First-principles data

Compound; Space group; Functional; Average volume per atom [Å3/atom]
Ba2SbCl; R-3m; PET-OMAD-S (machine-learned potential); 38.6
InSn2Te3 (indium tin telluride); C2/m, monoclinic; DFT-PBEsol; 30.4